Computed values

| crystal | symmetry | case | theory | volume per atom [Å3/atom] |
|---|---|---|---|---|
| AuSbAsBr | R3m, No. 160 | - | PBE+D3(BJ) | 29.2 |
| Hf2TiNbN4 | Pmmm | +2% biaxial strain in the (100) plane | DFT (PBEsol) | 11.0 |